the gas-phase dissociative ionization e⁻ + SnEt2Cl2 → SnEtCl2⁺ + C2H5 + 2 e⁻ by PBE0-D3(BJ)//ωB97X-D3(BJ) (remark: not checked against measurements) -> 0 K thermochemical threshold energy 10.22 eV
the gas-phase ion-pair formation e⁻ + (SiMeCl2)2 → CH3SiClSiCl2CH3⁺ (rearranged) + Cl⁻ + e⁻, parent molecule: 1,1,2,2-tetrachloro-1,2-dimethyldisilane by CCSD(T)//ωB97X-D3(BJ) (remark: not checked against measurements) -> 0 K thermochemical threshold energy 8.02 eV
TaCl₄(AsH₃)⁻ formation by electron attachment to gas-phase TaCl₅(AsH₃) with loss of a neutral chlorine atom by ωB97M-V//ωB97X-D3(BJ) (remark: not checked against measurements) -> 0 K thermochemical threshold energy 1.55 eV
gas-phase dissociative electron attachment e⁻ + SiHMe2 → SiHMe + CH3⁻ by PBE0-D3(BJ)//ωB97X-D3(BJ) (remark: not checked against measurements) -> 0 K thermochemical threshold energy 2.96 eV
gas-phase electron-impact dissociative ionization e + NbI₅ → NbI₄⁺ + I + 2e by ωB97M-V//ωB97X-D3(BJ) (remark: not checked against measurements) -> 0 K thermochemical threshold energy 8.44 eV
gas-phase dissociative electron attachment e⁻ + MoCp2(NH2)2 → MoCp(NH2)2⁻ + Cp by r2SCAN-D4//ωB97X-D3(BJ) (remark: not checked against measurements; a ground state's spin is unsure) -> 0 K thermochemical threshold energy 1.89 eV
electron-induced heterolytic cleavage AlH₂(SH) → AlH(SH)⁺ + H⁻ in the gas phase by r2SCAN-D4//ωB97X-D3(BJ) (remark: not checked against measurements) -> 0 K thermochemical threshold energy 9.99 eV
I⁻ production by DEA to gas-phase GaBr₂I with GaBr₂ as the neutral fragment by PBE0-D3(BJ)//ωB97X-D3(BJ) (remark: not checked against measurements) -> 0 K thermochemical threshold energy -0.13 eV